DFT results

[r2SCAN ΔSCF on HSE06 geometries] HfO2 on (0001)-oriented GaN, N atom (bonded to 4 Ga at 1.91 to 2.00 Å; 2.0 Å from the defect's centre; 1.5 Å into the GaN from the interface at the Ga face (0001) of GaN) at a Ga dangling bond (backed by three N) (charge 0; spin moment 1 μB; 0.7 Å into the GaN from the interface at the Ga face (0001) of GaN) in a stack (remark: atoms' shifts narrowly missed their lab check; one small model of the interface; the mean of any spin-split line): core-level N 1s binding-energy shift (relative to the mean line inside the GaN without the defect) = -0.05 eV
[rev-vdW-DF2//r2SCAN+rVV10] AlN(0001) carrying three F atoms per four outermost-layer Al atoms, etch step *AlF + HF(g) → *AlF-F + H (on 1 N) (HF splitting its H-F bond), at a site with one Al that starts bonded to F at 1.67, N at 1.91, N at 1.93 and N at 1.93 Å, 1.00 nm² cell (remark: not checked against measurements; the polar slab has an unscreened field): adsorption energy before reaction (negative if bound) = -1.30 eV, reaction energy (from the separated reactants to the product) = -0.82 eV
[r2SCAN] m-hafnium dioxide, C–Si complex (C_O–Si_Hf), on the O site with 4 Hf neighbours at a mean 2.20 Å, net spin 1 μB at charge +1 and 0 μB at charge 0 (remark: it has rearranged away from the named sites; one charge is never the lowest (negative U); such values missed their lab check): emission width at 0 K (electron capture at charge +1) = 0.50 eV
[r2SCAN + T-matrix and Boltzmann transport] zinc-blende GeSi (space group F-43m), Rh incorporated on the Ge sublattice (Rh_Ge), ordered model, neutral, 1 unpaired electron (remark: this method missed its lab check; leaves out scattering by the defect's spin or reorientation; rough, as its electronic state depends on the k-points; the real, disordered material conducts heat much less well): lattice thermal conductivity at 300 K (1e17 defects/cm³) = 125 W/(m K), lattice thermal conductivity at 300 K (1e18 defects/cm³) = 110 W/(m K), lattice thermal conductivity at 300 K (1e19 defects/cm³) = 75.2 W/(m K), lattice thermal conductivity at 300 K (1e20 defects/cm³) = 31.4 W/(m K), lattice thermal conductivity at 300 K (1e21 defects/cm³) = 9.04 W/(m K)
[r2SCAN + Kubo-Greenwood on PBEsol geometries] cubic nickel monoaluminide (NiAl) (space group Pm-3m), random substitution of aluminum by boron, 2.8 per 100 lattice sites, or 6% of the Al sites, atoms at rest, averaged over directions (remark: many defects may have changed form on relaxing): residual resistivity = 15.1 μΩ cm, residual resistivity per defect concentration = 5.3 μΩ cm per % of sites
[ωB97X-D3(BJ)] reactant complex of the gas-phase protolysis Co(tmeda)Cl2 + HN(CH3)2 → Co(N(CH3)2)(tmeda)Cl + HCl, quartet; tmeda: tetramethylethylenediamine: entropy at 298 K and 1 bar relative to the separated reactants = -181.7 J/(mol K), total Hirshfeld charge on the first reactant's atoms = -0.16 e, net spin population on the first reactant's atoms = 2.93
[HSE06] wurtzite zinc(II) oxide, vanadium incorporated on the Zn sublattice, net spin 1 μB at charge +2 and 2 μB at charge +1 (remark: such barriers missed their lab check, and real ones can be far lower): classical capture barrier from the configuration-coordinate curves (electron capture at charge +2) = 0.00 eV, Marcus capture barrier (electron capture at charge +2) = 0.00 eV, classical capture barrier from the configuration-coordinate curves (hole capture at charge +1) = 0.02 eV, Marcus capture barrier (hole capture at charge +1) = 0.02 eV
[r2SCAN+rVV10] rearranged form of bare C54-TiSi2(001), after adsorbing 0.6 N per nm², 1.57 nm² cell (remark: a rebuilt layer, which a real surface needn't reach; from a provisional projection): mean ICOHP of the intact back bonds to Si, Ti before the modification (surface Si bonded to 1 N of the added atoms) = -2.20 eV, mean ICOHP of the intact back bonds to Si, Ti after the modification (surface Si bonded to 1 N of the added atoms) = -2.11 eV
[r2SCAN] amorphous In-Zn-O with In:Zn = 5:1, In atom (bonded to 5 O; to 6 O without the defect; 2.43 Å from the defect) at an O vacancy holding two H (charge 0; as two H on metals; the missing O was bonded to 2 In and 1 Zn; nearest metals Zn at 1.9 Å, In at 2.2 Å, In at 2.4 Å, Zn at 3.2 Å and In at 3.4 Å) (remark: such values missed their lab check, which had only other elements; a learned potential made the glass; the structure isn't a minimum in HSE06): quadrupole coupling C_Q of ¹¹⁵In = -298 MHz, field-gradient asymmetry η = 0.56
[RPBE//r2SCAN+rVV10] Si(111), each top Si atom capped by one F, after adsorption of 5.2 F nm⁻², removal of one surface atom as SiF3(g), 1.15 nm² cell (remark: not checked against measurements; a rebuilt layer, which a real surface needn't reach; an upper bound): removal energy (at the easiest site found, with any ligands taken from the surface) = 2.56 eV
[rev-vdW-DF2] adsorbed Al(C2H5)Cl on θ-CuAl2(101) with mixed Al/Cu termination: shortest bond from adsorbate Al to surface Cu = 2.37 Å, shortest bond from adsorbate Al to surface Al = 2.79 Å, shortest bond from adsorbate Cl to surface Al = 2.62 Å, Al-C bond length within the adsorbate = 1.97 Å, C-H bond length within the adsorbate = 1.10 Å, C-C bond length within the adsorbate = 1.53 Å
[HSE06-D3(BJ)//r2SCAN+rVV10] fluorinated bixbyite Y2O3(111), with 3.1 F per nm², reaction Y* + 3 F* + 2 HI(g) → Y vacancy + YFI2(g) + 2 HF(g) at a top Y atom (originally bonded to 3 O and 3 F), 1.94 nm² cell (remark: r2SCAN+rVV10 missed its lab check on which materials etch): overall reaction energy per atom removed = 8.47 eV
[HSE06] interstitial H near the interface of amorphous SiO2 on β-Ga2O3(-201), 0.1 Å into the β-Ga2O3 from interface 2, bonded to 1 O at charge +1, bonded to 1 Ga at charge -1 (remark: one site in one model; the H stays a proton, with its electrons on the stack's own atoms; its depth differs with its charge; this method missed its lab check): effective correlation energy U (charge 0) = -2.56 eV
[HSE06 on r2SCAN geometries] amorphous In-Zn-O with In:Zn = 1:3, In atom (bonded to 6 O at 2.09 to 2.27 Å), defect-free, quenched sample 5 (remark: such values missed their lab check, which had only other elements; a learned potential made the glass; the sign means little, as η is near 1): quadrupole coupling C_Q of ¹¹⁵In = 171 MHz
[DD-PBE0 on HSE06 geometries] HZO (HfZrO4) (space group Pc), W incorporated on the Hf sublattice (W_Hf), polar orthorhombic phase, Hf and Zr in alternate (001) planes, charge 0, spin 1, about C1 symmetry, nucleus: Zr with 7 O at 2.04 to 2.26 Å, 3.44 Å from the atom with the most spin (remark: hardly checked against measurements for such a metal; the isotropic part is numerically unsure by about 3 MHz; the isotropic part lacks core polarization): isotropic ⁹¹Zr hyperfine coupling a = -6.83 MHz
[ωB97M(2) with measured sublimation enthalpies] the reaction Ru(C2H5)Cp(CO)2(g) + 71/8 O2(g) → Ru(s) + 9 CO2(g) + 13/4 H2(g) + 7/4 H2O(g) (remark: the same calculation in ωB97M-V missed its lab check): reaction enthalpy at 298 K = -37.79 eV